First-principles data

HSE06 gives the cadmium platinum fluoride CdPtF<sub>6</sub> in R-3 (remark: relaxed again to an a axis 6% longer than its try's) a bulk modulus K at the HSE06 level of 19 GPa, a HSE06 shear modulus G of 15 GPa and an E (HSE06) of 36 GPa. HSE06 predicts that the rubidium scandium fluoride RbSc<sub>2</sub>F<sub>7</sub> in I4/mmm has a bulk modulus K at the HSE06 level of 49 GPa, a HSE06 shear modulus G of 29 GPa and an E (HSE06) of 73 GPa. HSE06 predicts that the potassium nickel aluminum oxide KNi<sub>2</sub>AlO<sub>6</sub> in P-31m has a bulk modulus K at the HSE06 level of 74 GPa, a HSE06 shear modulus G of 37 GPa and an E (HSE06) of 95 GPa.